Computed values

cubic CaLaCuAu in F4̄3m | r²SCAN | real part ε1 of the complex permittivity for 633 nm light -2.0 | imaginary permittivity ε″ at 633 nm 12
orthorhombic Sc₄CS₂ in Cmmm | r²SCAN | real part ε1 of the complex permittivity for 633 nm light 2.0 | imaginary permittivity ε″ at 633 nm 7.2
orthorhombic Ba₂Au₆AlGe in Immm | r²SCAN | real part ε1 of the complex permittivity for 633 nm light -4.6 | imaginary permittivity ε″ at 633 nm 11
Ti3AgN in Cmcm | r²SCAN | real part ε1 of the complex permittivity for 633 nm light -3.1 | imaginary permittivity ε″ at 633 nm 20
tetragonal La₄Ir₂Pt in I4̄2d | r²SCAN | real part ε1 of the complex permittivity for 633 nm light 0.16 | imaginary permittivity ε″ at 633 nm 12
rhombohedral Sc₈CSe₃S₃ in R3̄m | r²SCAN | real part ε1 of the complex permittivity for 633 nm light -2.4 | imaginary permittivity ε″ at 633 nm 7.9
cubic MgTiRuIr in F4̄3m | r²SCAN | real part ε1 of the complex permittivity for 633 nm light 7.0 | imaginary permittivity ε″ at 633 nm 21
orthorhombic Sr₂NiAg in Amm2 | r²SCAN | real part ε1 of the complex permittivity for 633 nm light -4.2 | imaginary permittivity ε″ at 633 nm 14
orthorhombic Y₂Mg₇ in Cmcm | r²SCAN | real part ε1 of the complex permittivity for 633 nm light -13 | imaginary permittivity ε″ at 633 nm 16
PtIn7GeO8 in F-43m | r²SCAN | real part ε1 of the complex permittivity for 633 nm light 12 | imaginary permittivity ε″ at 633 nm 4.4
tetragonal NdAu₂Ge₂ in I4/mmm | r²SCAN | real part ε1 of the complex permittivity for 633 nm light 1.1 | imaginary permittivity ε″ at 633 nm 17
tetragonal MgIrSn in P4/nmm | r²SCAN | real part ε1 of the complex permittivity for 633 nm light 3.2 | imaginary permittivity ε″ at 633 nm 19
monoclinic Ti₅TaC₆ in C2/m | r²SCAN | real part ε1 of the complex permittivity for 633 nm light 10 | imaginary permittivity ε″ at 633 nm 17
orthorhombic Nb₄Sn₂C in Pbam | r²SCAN | real part ε1 of the complex permittivity for 633 nm light 6.8 | imaginary permittivity ε″ at 633 nm 22
Zr6PtSn2 in P-62m | r²SCAN | real part ε1 of the complex permittivity for 633 nm light -0.16 | imaginary permittivity ε″ at 633 nm 19
orthorhombic La₂Rh₂Sb in Immm | r²SCAN | real part ε1 of the complex permittivity for 633 nm light 9.9 | imaginary permittivity ε″ at 633 nm 18
orthorhombic LaSc₂Te₄ in Cmcm | r2SCAN+rVV10 | real part ε1 of the complex permittivity for 633 nm light 12 | imaginary permittivity ε″ at 633 nm 2.4
monoclinic PdAg₂ in C2/m | r²SCAN | real part ε1 of the complex permittivity for 633 nm light -7.1 | imaginary permittivity ε″ at 633 nm 15
cubic Ba₂RhZrO₆ in Fm3̄m | r²SCAN | real part ε1 of the complex permittivity for 633 nm light 5.7 | imaginary permittivity ε″ at 633 nm 1.4
hexagonal SrTiGe₃ in P6₃/mmc | r²SCAN | real part ε1 of the complex permittivity for 633 nm light 5.6 | imaginary permittivity ε″ at 633 nm 16
monoclinic Y₆As₂P₃Se in C2/m | r²SCAN | real part ε1 of the complex permittivity for 633 nm light 9.7 | imaginary permittivity ε″ at 633 nm 7.3
tetragonal Mo₃NiRh₄ in I4/mmm | r²SCAN | real part ε1 of the complex permittivity for 633 nm light -3.8 | imaginary permittivity ε″ at 633 nm 44
cubic CrMnFe₂ in F4̄3m | r²SCAN | real part ε1 of the complex permittivity for 633 nm light -4.4 | imaginary permittivity ε″ at 633 nm 28
tetragonal La₂Au₃ZnGa₄ in P4̄m2 | r²SCAN | real part ε1 of the complex permittivity for 633 nm light -1.9 | imaginary permittivity ε″ at 633 nm 20